## HfSnPtSe3S3 (P1)
r2SCAN results
remark: doubtful: it includes the strain energy of another functional's geometry
energy of mixing from HfSnPtS6 and HfSnPtSe6 in the P312 structure: -0.568 meV/atom